amorphous gallium zinc oxide with an atomic Ga:Zn ratio of 1:5, Zn atom (bonded to 3 O; 3.89 Å from the defect) at an O vacancy holding one H (charge +1; as H on metal; the missing O was bonded to 4 Zn; nearest metals Zn at 1.7 Å, Zn at 2.1 Å, Zn at 2.7 Å, Zn at 2.7 Å and Ga at 3.2 Å); HSE06 on r²SCAN geometries (remark: such values missed their lab check; a learned potential made the glass); quadrupole coupling C_Q of ⁶⁷Zn: 52.4 MHz
Ta(NH2)Cp adsorbed on N-terminated ε-TaN(10-11); rev-vdW-DF2 (remark: this method missed its lab check); formation energy (against Ta(s), CH4(g), NH3(g) and H2(g)): 2.38 eV
amorphous SiO2 with 4.1 OH per nm², reaction [C2H3O2]* + Ru(dmbd)(CO)3 → [C2H3O2]Ru(dmbd)(CO)2* + CO (Ru(dmbd)(CO)3 = tricarbonyl(2,3-dimethylbutadiene)ruthenium) at a full inhibitor layer of acetic acid (bound by AcOH + OH* → C2H3O2* + H2O; 3.4 per nm²), less one molecule per cell,, 1.45 nm² cell, gas at 10 Pa; transition-state theory on ωB97M-V//r²SCAN+rVV10 (remark: not checked against measurements; one patch of a glass that a learned potential made; the slab has a lower form; with estimated vibrations); Arrhenius activation energy of desorption of the gaseous product (250 °C): 0.17 eV; log10 of the rate constant of desorption of the gaseous product in s⁻¹ (250 °C): 11.2
pristine (100) surface of TiN, reaction MoOCl4 → MoOCl3* + Cl* at a full inhibitor layer of butanal (bound by butanal → C4H7O* + ½ H2; 5.6 per nm²), less one molecule per cell,, at a gas pressure of 10 Pa, in a 1.78 nm² simulation cell; transition-state theory on r²SCAN+rVV10 (remark: not checked against measurements; from a constrained structure, not a true saddle; other bonds change too; with estimated vibrations); log10 of the reverse rate constant in s⁻¹ (400 °C): 12.0
gas-phase dissociative ionization e⁻ + AlCl2(StBu) → AlCl2 + StBu⁺ (rearranged) + 2 e⁻; PBE0-D3(BJ)//ωB97X-D3(BJ) (remark: not checked against measurements); thermochemical threshold energy at 0 K: 10.02 eV
α-AlF3(01-12) at its sixfold site, ligand transfer F* + SiCl4 → Cl* + SiFCl3, which hands Cl to a top Al atom (originally bonded to 6 F; already with 2 Cl in place of as many F), 1.92 nm² cell; ωB97M-V//r²SCAN+rVV10 (remark: not checked against measurements; other bonds change too; the ligand ends on another atom); reaction energy (from the separated reactants to the separated products): 0.46 eV
Ni(CH2CHCH2)2 adsorbed on Ni/Si-terminated NiSi(111); detailed balance with unit sticking on rev-vdW-DF2 (remark: this method missed its lab check on binding energies); log10 of the desorption rate constant in s⁻¹ (200 °C): -15.1; log10 of the desorption rate constant in s⁻¹ (300 °C): -9.3; log10 of the desorption rate constant in s⁻¹ (400 °C): -5.3
amorphous InGaZnO4, Ga atom (neighbours O at 1.79, 1.86 and 1.93 Å; H at 1.63 Å; nearest metal Ga at 3.28 Å; 1.63 Å from the defect) at an O vacancy holding one H (charge 0; as H on metal; the missing O was bonded to 2 Ga and 1 Zn; nearest metals Zn at 1.8 Å, Ga at 1.9 Å, Ga at 1.9 Å, Zn at 3.2 Å and In at 3.3 Å); LAK on r²SCAN geometries (remark: not checked against measurements; a learned potential made the glass; it may ionize in a larger cell; the isotropic part lacks core polarization; this form is never the stable one in HSE06); isotropic ⁶⁹Ga hyperfine coupling: 75.0 MHz; principal ⁶⁹Ga hyperfine value (smallest in size): 67.0 MHz; principal ⁶⁹Ga hyperfine value (middle in size): 68.2 MHz; principal ⁶⁹Ga hyperfine value (largest in size): 90.0 MHz
the aqueous equilibrium [SeO3(OH)]⁻ ⇌ [SeO4]²⁻ + H⁺; DLPNO-CCSD(T)/CBS//B3LYP-D4 plus ωB97M-V/SMD solvation with no outer waters and a literature proton hydration energy (remark: the same calculation in ωB97M-V/SMD missed its lab check; the method's mean absolute error on like measurements is 4.4 log units); pKa at 25 °C: 6.4
amorphous In-Ga-Zn oxide (In:Ga:Zn = 4:1:1), O atom (neighbours In at 2.06 Å (which has 5 O), In at 2.12 Å (5 O), In at 2.14 Å (5 O); 2.24 Å from the defect) at an O vacancy (charge +2; the missing O was bonded to 4 In; nearest metals In at 2.3 Å, In at 2.3 Å, In at 2.5 Å, In at 2.6 Å and Ga at 3.7 Å), 1 eV broadening, energy scale calibrated to ZnO's measured peak; r²SCAN with a full core hole (remark: such values missed their lab check; a learned potential made the glass); onset of the O K-edge absorption (where the cross-section reaches 0.25 Mb): 531.10 eV; centroid of the O K-edge absorption (over 528 to 548 eV): 538.39 eV; peak energy of the O K-edge absorption (1st of 3 peaks): 532.5 eV; peak energy of the O K-edge absorption (2nd of 3 peaks): 536.4 eV; peak energy of the O K-edge absorption (3rd of 3 peaks): 541.4 eV
the aqueous equilibrium C6H22N4⁴⁺ ⇌ C6H21N4³⁺ + H⁺, ligand, in any protonation state: triethylenetetramine; LC-ωPBE-D3(BJ)/SMD//B3LYP-D4 with no outer waters and a literature proton hydration energy (remark: the same calculation in ωB97M-V/SMD missed its lab check; the method's mean absolute error on like measurements is 3.8 log units); pKa at 25 °C: 2.1
free-standing monolayer 2H-WS2; rev-vdW-DF2 (remark: such values missed their lab check); valence band maximum relative to the vacuum level: -5.93 eV